Simulation summary

Task: estimate the PBE0-D3(BJ) result for the gas-phase reaction SiMe2Cl2 + H2O → SiMe2Cl(OH) + HCl (remark: not checked against measurements; the barrier from the reactants' complex may be much higher).
Answer: apparent enthalpy barrier of the single step at 298 K, relative to infinitely separated reactants 60.6 kJ mol⁻¹ and entropic term ΔS‡ of the one-step barrier at 298 K and 1 bar, measured from separated reactants -148 J/(mol K)

Q: What does ωB97M-V//ωB97X-D3(BJ) give for the gas-phase abstraction Cu(iPr-amd) + H → Cu(CH3CH(CH3)NC(CH2)NCH(CH3)CH3) + H2 (iPr-amd: N,N'-diisopropylacetamidinate) (remark: this method missed its lab check on activation energies)?
A: The activation enthalpy at 298 K relative to the separated reactants on the doublet surface is 30.8 kJ mol⁻¹.

Task: estimate the CCSD(T)//ωB97X-D3(BJ) result for the homogeneous gas reaction GeCl4 + SiH3 → GeCl3 + SiH3Cl (abstraction route) (remark: the same calculation in ωB97M-V missed its lab check on activation energies; its basis overbinds saddles with such heavy atoms, so the barrier is probably too low).
Answer: activation enthalpy at 298 K relative to the separated reactants on the doublet surface 34.2 kJ mol⁻¹

Task: estimate the r²SCAN-D4//ωB97X-D3(BJ) result for the gas-phase reaction Hf(CH3O)3Cp + cyclo[NHSiH2NHSiH2] → Hf(cyclo[NSiH2NHSiH2])(CH3O)2Cp + CH3OH (second reactant: a molecular model of a silazane ring of two Si; surface modeled: silicon nitride) (remark: not checked against measurements; the saddle lies below the separated products; a structure keeps a stray imaginary mode).
Answer: enthalpic barrier at 298 K from infinitely separated reactants along the singlet reaction path 29.1 kJ mol⁻¹

Task: estimate the ωB97M(2)//PBE0-D3(BJ) result for the gas-phase reaction InMe2(NHEt) → InMe2(NH2) + C2H4 (remark: not checked against measurements).
Answer: enthalpy of activation at 298 K (one step) 269.2 kJ mol⁻¹

Task: estimate the PBE0-D3(BJ)//ωB97X-D3(BJ) result for the homogeneous gas reaction in which RhCl(PF3) oxidatively adds CH4 to afford RhH(CH3)Cl(PF3) (remark: the same calculation in ωB97M-V missed its lab check on activation energies).
Answer: enthalpic barrier at 298 K from infinitely separated reactants along the singlet reaction path 0.0 kJ mol⁻¹

Task: estimate the PW6B95-D3(BJ)//ωB97X-D3(BJ) result for the protolytic elimination of HF from MoOF4 + HI to form MoOF3I in the gas phase (remark: the same calculation in ωB97M-V missed its lab check on activation energies; part of the path wasn't followed, so the barrier may be higher).
Answer: enthalpic barrier at 298 K from infinitely separated reactants along the singlet reaction path 55.5 kJ mol⁻¹

Q: What does r²SCAN-D4//PBE0-D3(BJ) give for the gas-phase reaction SiH3Me → SiHMe + H2 (remark: the same calculation in ωB97M-V missed its lab check; the saddle lies below the separated products)?
A: The enthalpy of activation at 298 K (one step) is 239.6 kJ mol⁻¹.

Q: What does CCSD(T)//PBE0-D3(BJ) give for the gas-phase reaction GeCl3(NHMe) → GeHCl3 + HN=CH2 (remark: not checked against measurements)?
A: The enthalpy of activation at 298 K (one step) is 324.7 kJ mol⁻¹.

Q: What does r²SCAN-D4//PBE0-D3(BJ) give for the gas-phase reaction Zr(OiPr)4 + NH3 → Zr(NH2)(OiPr)3 + iPrOH (remark: not checked against measurements; the saddle lies below the separated products; the barrier from the reactants' complex may be much higher)?
A: The apparent enthalpy barrier of the single step at 298 K, relative to infinitely separated reactants is 29.0 kJ mol⁻¹.

Q: What does r²SCAN-D4//PBE0-D3(BJ) give for the gas-phase reaction Al(CH3O)I2 → AlHI2 + HCHO (remark: the same calculation in ωB97M-V missed its lab check on main-group barriers; the saddle lies below the separated products)?
A: The activation enthalpy at 298 K (one step) is 175.6 kJ mol⁻¹.

Q: What does r²SCAN+rVV10//PBE0-D3(BJ) give for the gas-phase reaction HCHO → CO + H2 (remark: the same calculation in ωB97M-V missed its lab check on main-group barriers)?
A: The activation enthalpy at 298 K (one step) is 322.7 kJ mol⁻¹.

Task: estimate the CCSD(T)//PBE0-D3(BJ) result for the gas-phase reaction SiF3(NEt2) → SiF3(NHEt) + C2H4 (remark: not checked against measurements).
Answer: enthalpy of activation at 298 K (one step) 311.1 kJ mol⁻¹

Q: What does PBE0-D3(BJ) give for the gas-phase reaction Cu(hfac)2 + H2 → CuH(hfac) + Hhfac (hfac: hexafluoroacetylacetonato) (remark: not checked against measurements; the saddle lies below the separated products; oxidative addition wasn't searched)?
A: The apparent enthalpy barrier of the single step at 298 K, relative to infinitely separated reactants is 114.1 kJ mol⁻¹ and the entropic term ΔS‡ of the one-step barrier at 298 K and 1 bar, measured from separated reactants is -94 J/(mol K).

Q: What does r²SCAN+rVV10//PBE0-D3(BJ) give for the gas-phase reaction Al(C2H5)2(EtCp) → Al(cyclo[C(CH2CH2)CHCHCHCH])(C2H5) + C2H6 (remark: the same calculation in ωB97M-V missed its lab check on main-group barriers)?
A: The activation enthalpy at 298 K (one step) is 183.4 kJ mol⁻¹.

Q: What does r²SCAN-D4//PBE0-D3(BJ) give for the gas-phase reaction SiFI3 → SiFI + I2 (remark: the same calculation in ωB97M-V missed its lab check on main-group barriers; the saddle lies below the separated products)?
A: The activation enthalpy at 298 K (one step) is 284.9 kJ mol⁻¹.

Q: What does rev-vdW-DF2//PBE0-D3(BJ) give for the gas-phase reaction NHCHCHNH → NHCHCN + H2 (remark: the same calculation in ωB97M-V missed its lab check on main-group barriers)?
A: The activation enthalpy at 298 K (one step) is 365.3 kJ mol⁻¹.

Task: estimate the PBE0-D3(BJ) result for the gas-phase reaction BMe2(NEt2) → BHMe2 + EtN=CHMe (remark: not checked against measurements).
Answer: enthalpy of activation at 298 K (one step) 229.6 kJ mol⁻¹ and single-step entropy of activation, ΔS‡, at 298 K and 1 bar -5 J/(mol K)

Task: estimate the PW6B95-D3(BJ)//ωB97X-D3(BJ) result for the homogeneous gas reaction in which Ru(CO)4 oxidatively adds CH4 to afford RuH(CH3)(CO)4 (remark: the same calculation in ωB97M-V missed its lab check on activation energies).
Answer: enthalpic barrier at 298 K from infinitely separated reactants along the singlet reaction path 72.5 kJ mol⁻¹

Task: estimate the PBE0-D3(BJ) result for the gas-phase reaction Ge(dmamp)2 + HF → GeF(dmamp) + Hdmamp (dmamp: 1-dimethylamino-2-methyl-2-propoxo) (remark: not checked against measurements; the reactants first form a complex; the barrier from the reactants' complex may be much higher).
Answer: apparent enthalpy barrier of the single step at 298 K, relative to infinitely separated reactants -4.1 kJ mol⁻¹ and entropic term ΔS‡ of the one-step barrier at 298 K and 1 bar, measured from separated reactants -148 J/(mol K)

Q: What does CCSD(T)//PBE0-D3(BJ) give for the gas-phase reaction HfCl3(NEtMe) → HfHCl3 + MeN=CHMe (remark: not checked against measurements; the saddle lies below the separated products)?
A: The enthalpy of activation at 298 K (one step) is 178.6 kJ mol⁻¹.

Q: What does CCSD(T)//ωB97X-D3(BJ) give for the gas-phase protolysis MoO2Cl2 + (CH3)2NNH2 → MoO2(CH3N(CH3)NH)Cl + HCl (remark: the same calculation in ωB97M-V missed its lab check on activation energies; its basis overbinds saddles with such heavy atoms, so the barrier is probably too low)?
A: The enthalpic barrier at 298 K from infinitely separated reactants along the singlet reaction path is 5.7 kJ mol⁻¹.

Task: estimate the ωB97M-V//PBE0-D3(BJ) result for the gas-phase reaction Te(iPr)2 + HF → Te(iPr)F + C3H8 (remark: not checked against measurements; the barrier from the reactants' complex may be much higher).
Answer: apparent enthalpy barrier of the single step at 298 K, relative to infinitely separated reactants 208.9 kJ mol⁻¹, Gibbs free energy of activation at 298 K and 1 bar (one step, relative to separated reactants) 247 kJ mol⁻¹, Gibbs free energy of activation at 500 K and 1 bar (one step, relative to separated reactants) 274 kJ mol⁻¹ and Gibbs free energy of activation at 700 K and 1 bar (one step, relative to separated reactants) 301 kJ mol⁻¹

Q: What does ωB97M-V//PBE0-D3(BJ) give for the gas-phase reaction GeH3(OMe) → GeH2 + MeOH (remark: not checked against measurements)?
A: The enthalpy of activation at 298 K (one step) is 233.5 kJ mol⁻¹, the Gibbs free energy of activation at 298 K and 1 bar (one step) is 232 kJ mol⁻¹, the Gibbs free energy of activation at 500 K and 1 bar (one step) is 232 kJ mol⁻¹ and the Gibbs free energy of activation at 700 K and 1 bar (one step) is 231 kJ mol⁻¹.

Q: What does CCSD(T)//PBE0-D3(BJ) give for the gas-phase reaction SiH2Br2 → SiBr2 + H2 (remark: the same calculation in ωB97M-V missed its lab check)?
A: The enthalpy of activation at 298 K (one step) is 291.3 kJ mol⁻¹.

Q: What does ωB97M-V//PBE0-D3(BJ) give for the gas-phase reaction ZrCl3(OiPr) → ZrHCl3 + Me2CO (remark: not checked against measurements; the saddle lies below the separated products; a structure keeps a stray imaginary mode)?
A: The enthalpy of activation at 298 K (one step) is 182.0 kJ mol⁻¹, the Gibbs free energy of activation at 298 K and 1 bar (one step) is 184 kJ mol⁻¹, the Gibbs free energy of activation at 500 K and 1 bar (one step) is 185 kJ mol⁻¹ and the Gibbs free energy of activation at 700 K and 1 bar (one step) is 187 kJ mol⁻¹.

Task: estimate the ωB97M(2)//PBE0-D3(BJ) result for the gas-phase reaction WO2Cl2 + H2 → WO2HCl + HCl (remark: not checked against measurements).
Answer: apparent enthalpy barrier of the single step at 298 K, relative to infinitely separated reactants 147.1 kJ mol⁻¹

Q: What does r²SCAN-D4//PBE0-D3(BJ) give for the gas-phase reaction SiH2(NHtBu)2 → SiH(NHtBu) + tBuNH2 (remark: not checked against measurements)?
A: The enthalpy of activation at 298 K (one step) is 273.0 kJ mol⁻¹.

Task: estimate the r²SCAN-D4//PBE0-D3(BJ) result for the gas-phase reaction Ni(Me-amd)2 → Ni(CH3NC(CH3)NCH2) + HMe-amd (HMe-amd: N,N'-dimethylacetamidine, Me-amd: N,N'-dimethylacetamidinate) (remark: the same calculation in ωB97M-V missed its lab check on main-group barriers; the saddle lies below the separated products; a bond opens before this saddle, over an unknown barrier).
Answer: activation enthalpy at 298 K (one step) 194.4 kJ mol⁻¹

Task: estimate the ωB97M(2)//PBE0-D3(BJ) result for the gas-phase reaction Ti(C5Me5)(OMe)3 → Ti(C5Me5)H(OMe)2 + HCHO (remark: not checked against measurements).
Answer: enthalpy of activation at 298 K (one step) 225.5 kJ mol⁻¹

Q: What does ωB97M-V//ωB97X-D3(BJ) give for the protolytic elimination of HI from SiH2I2 + HCl to form SiH2ClI in the gas phase (remark: this method missed its lab check on activation energies)?
A: The enthalpic barrier at 298 K from infinitely separated reactants along the singlet reaction path is 140.7 kJ mol⁻¹.

Q: What does PBE0-D3(BJ)//ωB97X-D3(BJ) give for the gas-phase formation of NbClF4 and SiCl3F from NbF5 and SiCl4 via ligand exchange (remark: not checked against measurements)?
A: The enthalpic barrier at 298 K from infinitely separated reactants along the singlet reaction path is 63.7 kJ mol⁻¹.